First-principles data

DFT-r2SCAN gives an isolated Ga solute atom in Co1 Fe2 Se4 in C2/m (remark: it replaces Fe; with a chemical potential of -0.56 eV for the replaced atom) a solution energy referenced to the solute's elemental chemical potential of -0.51 eV.
DFT-r2SCAN predicts that an isolated Ga solute atom in bcc chromium (remark: it replaces Cr) has a solution energy referenced to the solute's elemental chemical potential of -0.25 eV, a ΔH$_{soln}$ (at solute saturation) of 0.01 eV and a volume change of 2.2 Å³ per solute atom.